Ta4Co3Ru5Al4 [P-43m, #215] by PET-OMat-S (machine-learned potential) => G_VRH 94.94 GPa, Young's modulus E in the Hill approximation 248.2 GPa, highest Gamma-point phonon wavenumber of the calculated cell 349.6 cm⁻¹, ΔH_mix relative to TaCo2Al (Fm-3m) and TaRu2Al (Fm-3m) 45.56 meV atom⁻¹, Hill-averaged Poisson ratio 0.307, isotropic aggregate VP 5.571 km/s
CaMg3Zn(010) slab [P21/m, #11], thickness t = 8.5 Å by HISS => calculated energy gap 0.00 eV
Sc4S4Se [P-1, #2] by r2SCAN => lattice constant a 3.718 Å, cell parameter along the b axis 6.495 Å, c 8.302 Å, volumetric mass density 3.503 g/cm³, mean NN distance 2.562 Å, average distance between S and its 4 nearest neighbours 2.584 Å
MgHg3Te4 [Pmn21], neutral Te vacancy (site 2 of 3), 32-atom cell, from the pure elements by r2SCAN => formation energy E_f 1.86 eV
ScAuAgGa(110) slab [F-43m, #216], thickness t = 4.6 Å by r²SCAN+SOC (remark: doubtful: it includes the strain energy of another functional's geometry) => surface energy 1.07 J m⁻²
MnAlSi [P4/nmm, #129] by PBEsol+DMFT => largest long-lived d-shell local moment in the paramagnetic state 1.426 Bohr magnetons, max. instantaneous d moment 2.264 Bohr magnetons, effective mass enhancement 3.130
SrMnF6(11-20) slab [R-3m, #166], thickness t = 3.6 Å by HISS => net spin moment 0.38 Bohr magnetons per atom
Y2Pt4CuGe3 [P-4m2], neutral Pt vacancy (site 2 of 3), 30-atom cell, from the pure elements by r²SCAN+SOC (remark: doubtful: it includes the strain energy of another functional's geometry) => formation energy E_f 1.08 eV
Mg15Bi [P-6m2, #187] by HSE06 => density of states within about 0.4 eV of the Fermi energy 0.363 states/eV per atom
K2ThAu2Te4 [C2/m] by HSE06 => calculated maximum gap around the Fermi energy 1.219 eV, calculated E_LUMO − E_HOMO 1.219 eV
beta1-Ni3Si by HISS => density of states within about 0.4 eV of the Fermi energy 0.403 states/eV per atom
YCu6O8Cl [Fm-3m, #225], neutral point defect Y_i, 32-atom supercell, elemental reference states by r2SCAN => formation energy E_f -4.98 eV
LaBiO3(10-11) slab [R-3, #148], thickness t = 10.2 Å by HSE06 => CBM depth below vacuum 2.38 eV
Ir3InAl2 [P4/mmm], Si substituting for In, 1 in 4 by r2SCAN => lattice constant a 2.968 Å, c 9.707 Å, mean dopant–neighbour distance over the 14 closest atoms 2.888 Å, ΔV/V (per-atom volumes) -2.096 %
CmCl3 [P63/m], (0001) surface, 8.2 Å film by HSE06 => highest spin magnetic moment among all atomic sites 6.779 Bohr magnetons
Ta3NbV2C6 [P3m1, #156], neutral point defect Va_C (site 4 of 6), simulation box of 48 atoms by r2SCAN => average outward movement of the atoms coordinating the defect site 0.083 Å, maximum displacement of a host atom from its unrelaxed position 0.128 Å